DFT results

Crystal  Symmetry  Method  Result
RbTlAt4  I4mm, tetragonal  hybrid DFT (HSE06)  computed minimum direct energy gap 1.84 eV
Ni(C4H6N8)(N3)2  P-1, triclinic  DFT (r2SCAN)  density 2.00 g/cm3; energy relative to competing phases 370 meV atom⁻¹; atomization energy per atom 4.40 eV per atom